Computed values

We ran r2SCAN meta-GGA on Nb3MoMnBeSi2 (C2/m) and found that its largest atomic moment is 2.72 μB, its magnetisation is 0.00 T, its size of the spin polarisation at Fermi level is 0.00 % and its lead of parallel spins over the best other order is -61 meV per magnetic atom.